Within HSE06, interstitial C near the interface of nitrided SiO2 on the polar faces of 4H-SiC (5.9 Å into the 4H-SiC from interface 1, the Si face, (0001), of 4H-SiC against nitrided SiO2, bonded to 1 C + 2 Si at charge +2, bonded to 1 C + 3 Si at charge -2) (remark: one site in one model; this method missed its lab check) is found to have a Fermi contact term of the C-13 hyperfine interaction on the highest-spin-density atom, charge state +1 of 22.9 MHz.
The Al–N complex (AlIn–NO) in bixbyite indium oxide (Ia-3) (charge 0, C1 symmetry) was studied in r2SCAN, where its N-Al bond distance at the defect site equals 2.006 angstrom, its ⟨d(Al–O)⟩ over 5 O neighbors of the defect Al equals 1.988 angstrom and its net spin magnetic moment equals 1 Bohr magnetons.
the aqueous-phase H2O2 oxidation of the SiH2(SiH3)-SiH3 cluster model of Si at its Si-Si bond (6 further explicit waters, etchant at 1 mol/L, multistep oxidation) was studied in ωB97M-V/C-PCM//B3LYP-D4 (remark: this method missed its lab check; the change with temperature is unreliable), where its decadic logarithm of the Eyring–Polanyi rate per bond in s⁻¹ at 80 °C with etchant at 1 mol dm⁻³ equals -8.4.
Rh substituting for Al (RhAl) in Al2SbAs (P-4m2) (an ordered alloy) was studied in HSE06 (remark: spin-orbit coupling matters here, and is left out; less sure for a partly filled d or f shell), where its trap level E_t − E_v (+1/0) equals 0.13 eV, its trap depth E_c − E_t (+1/0) equals 1.21 eV, its trap level E_t − E_v (0/−1) equals 1.07 eV and its trap depth E_c − E_t (0/−1) equals 0.27 eV.
The reaction NH3(g) → NH2* + H* (dissociative adsorption) at the two atoms of one dimer (bare C and bare C) on diamond(001)-2×1 with the rest of the surface covered by H (1.01 nm² cell) was studied in transition-state theory on rev-vdW-DF2//r2SCAN+rVV10 (remark: r2SCAN+rVV10 missed its lab check on barriers), where its log10 of the gas-surface reaction rate in s⁻¹ per free site at a reactant gas pressure of 1 Torr and 700 °C equals 0.6, its log10 of the gas-surface reaction rate in s⁻¹ per free site at a reactant gas pressure of 1 Torr and 900 °C equals 1.0 and its log10 of the gas-surface reaction rate in s⁻¹ per free site at a reactant gas pressure of 1 Torr and 1100 °C equals 1.3.
one additional W atom in an amorphous SiOₓ network with x = 1.5 (mean over cells' lowest sites) was studied in PBEsol on r2SCAN geometries (remark: not checked against measurements; the glass is a bond-switching model; inside a band), where its trap level E_t − E_v (+2/+1) equals -0.08 eV.
Li substituting for Ta (LiTa) in tantalum hemicarbide (P-3m1) (rich limits set by the pure elements or spontaneous vacancies, ignoring other compounds) was studied in RPBE on r2SCAN geometries (remark: not checked against measurements), where its heat of solution of bulk lithium at the Ta-rich limit equals 2.84 eV and its heat of solution of bulk lithium at the C-rich limit equals 1.85 eV.
Within HSE06, the Au–C complex (AuSi–CSi) in silicon (in its lowest form at each charge) is found to have a ΔE^f (q = 0, hydrostatic, ΔV/V_0 = -1.5%) of -208 meV, a ΔE^f (q = 0, hydrostatic, ΔV/V_0 = +1.5%) of 198 meV, a change in defect formation energy at -2% biaxial strain in the (001) plane, most favorable orientation, charge state 0 of -516 meV, a change in defect formation energy at +2% biaxial strain in the (001) plane, most favorable orientation, charge state 0 of 190 meV, a ΔE_form (-1% strain, uniaxial stress ∥ [110], q = 0, most stable orientation) of -196 meV and a ΔE_form (+1% strain, uniaxial stress ∥ [110], q = 0, most stable orientation) of 15 meV.
Within HSE06 on r2SCAN geometries, a Zn atom (bonded to 4 O; 3.79 Å from the defect) at interstitial H (charge -1; as H on metal; nearest metals Zn at 1.6 Å, Zn at 1.8 Å, Zn at 3.0 Å, Zn at 3.0 Å and Zn at 3.2 Å) in amorphous Ga-Zn mixed oxide with a molar Ga-to-Zn ratio of 1:5 (remark: such values missed their lab check; a learned potential made the glass; usually not the lowest form at this charge) is found to have a QCC C_Q for Zn-67 of 10.8 MHz.
A Ga atom (bonded to 6 O; 3.74 Å from the defect) at an O vacancy (charge +2; the missing O was bonded to 1 In, 2 Ga and 1 Zn; nearest metals In at 2.4 Å, Ga at 2.5 Å, Zn at 2.7 Å, Ga at 2.8 Å and Zn at 3.2 Å) in amorphous 1:4:1 indium-gallium-zinc oxide was studied in LAK on r2SCAN geometries (remark: such values missed their lab check; a learned potential made the glass; includes a lasting rearrangement of the glass), where its ⁷¹Ga C_Q equals -16.8 MHz.
the reactant complex of the gas-phase abstraction Ti(CH3)2Cp2 + CH3 → Ti(CH2)(CH3)Cp2 + CH4 (doublet) was studied in ωB97X-D3(BJ), where its relative entropy at 298 K and 1 bar (vs. separated reactants) equals -94.8 J/(mol K), its Σq_Hirshfeld (atoms of reactant 1) equals -0.02 e and its fragment spin population of reactant 1 equals 0.03.
A Ga atom (bonded to 4 O at 1.81 to 1.86 Å) in amorphous 2:1:3 indium-gallium-zinc oxide (defect-free, quenched sample 7) was studied in r2SCAN (remark: such values missed their lab check; a learned potential made the glass), where its ⁷¹Ga C_Q equals 9.6 MHz and its EFG tensor asymmetry equals 0.78.
the fcc Cu Σ5(310)[001] symmetric tilt grain boundary with substitutional Sc (one Sc atom per 0.20 nm² of boundary, pulled along its normal at 0 K with the lateral lattice held, 40-site bicrystal 3.6 Å across at its narrowest with boundaries 12 Å apart) was studied in r2SCAN, where its mean in-plane stress at the peak normal stress, tension positive equals 11.9 GPa and its tangential stress on the boundary plane at the peak normal stress equals 0.0 GPa.
near-interfacial V_O in an amorphous Al2O3/SiO2 bilayer, both layers amorphous (1.7 Å into the amorphous SiO2 from interface 1) was studied in HISS (remark: one site in one model; shallow levels aren't counted), where its energetically favored charge state with the Fermi level at the top of the valence band of amorphous Al2O3 equals 2 e and its stable charge state at the CBM of amorphous Al2O3 equals 0.00 e.
In interface diffusion at the Ir(111) ∥ α-quartz SiO2(0001) CSL interface (O-terminated) (matched at 13:4 surface cells, rotated by 13.9°, SiO2 strained by -0.4% and -0.4%) was studied in RPBE (remark: the same calculation in r2SCAN missed its lab check; an idealized interface; metastable, as the host can rebuild around the defect), where its energy of the In interstitial/interstitialcy relative to the lowest-energy In configuration there equals 0.38 eV.
Within r2SCAN, a suspended (001)-oriented film, 5.38 nm in thickness, of zirconium trialuminide (I4/mmm) (D023 structure, 37 atomic layers, both faces Al-terminated and cut 2.14 Å above the next Al/Zr layer, 300 K, current along [010], by projection on atomic spheres) is found to have a relative surface-state contribution to the ballistic conductance (states with over 75% weight within 5 Å of the surface) of 7 %.